First-principles data

C8 Si4 Ta1 Zr3 (space group P1, triclinic) / optPBE-vdW (remark: doubtful: it includes the strain energy of another functional's geometry) / energy of mixing from TaSiC2 and ZrSiC2 in the Cm structure: -8.857 meV/atom
F1 K1 Se2 Zr1(010) (space group P2₁/m, monoclinic), 7.7 Å slab / HISS / theoretical smallest direct gap: 3.276 eV
S8 V9 (space group P1, triclinic), neutral missing vanadium atom (site 9 of 9), 34-atom supercell, V-rich conditions / HSE06 (remark: doubtful: it includes the strain energy of another functional's geometry) / defect formation energy: 2.31 eV
Cu2 Li1 Sb1 Se4 (space group I4̄2m, tetragonal), Pb incorporated on the Sb sublattice, 1 of 4 replaced / AM05 (remark: doubtful: it includes the strain energy of another functional's geometry) / substitution energy: -0.12 eV